First-principles data

[DFT (LDA)] tetragonal Cu2RhTi [I4/mmm, no. 139] (remark: doubtful: differences from other cells or methods may come from unequal k-meshes, smearings or other settings; without LO-TO splitting): highest zone-center phonon frequency = 272 cm-1